Simulation summary

r2SCAN+rVV10 gives C18H42B20 (space group P-1) a number of electrons in occupied 2p states per C atom of 3.2, an occupied C 2p band center relative to the valence band maximum of -4.30 eV, a number of electrons in occupied 1s states per H atom of 0.8, an occupied H 1s band center relative to the valence band maximum of -3.63 eV, a number of electrons in occupied 2p states per B atom of 2.3 and an occupied B 2p band center relative to the valence band maximum of -4.01 eV.
r2SCAN+rVV10 gives triclinic NaEu(C2O4)(SO3)·3H2O (space group #2) a G of 16.0 GPa, an E of 42.1 GPa, a Poisson's ratio σ of 0.31, a mass per unit volume of 2.98 g/cm³, a bulk modulus of elasticity of 36.8 GPa and an elastic anisotropy index Aᵁ of 3.0.
DFT (r2SCAN) predicts that tetragonal Zr2NiGa8 (space group #123) has a density of states at the Fermi energy of 0.30 per eV per atom.
DFT (r2SCAN) gives ScW3B4 (space group Pmm2) a theoretical E_gap of 0.00 eV.
DFT (r2SCAN) gives orthorhombic YSc2CuAl3Ge2 (space group #38) a reflectance at 450 nm of 51 %, a reflectance at 550 nm of 53 %, a reflectance at 633 nm of 56 % and a reflectance at 650 nm of 56 %.
r2SCAN+rVV10 gives monoclinic K2TlGaI4 (space group #10) a ⟨V_Bader⟩(K) of 22.7 Å³, a ⟨V_Bader⟩(Tl) of 33.3 Å³, a ⟨V_Bader⟩(Ga) of 26.7 Å³ and a ⟨V_Bader⟩(I) of 55.6 Å³.
DFT (r2SCAN) gives YFe3Al9 (space group C2/m) a ⟨V_Bader⟩(Y) of 15.2 Å³, a ⟨V_Bader⟩(Fe) of 21.7 Å³ and a ⟨V_Bader⟩(Al) of 12.8 Å³.
DFT (r2SCAN) gives tetragonal Ba2CdGa7 (space group #115) a volume per atom of 23.0 Å^3/atom.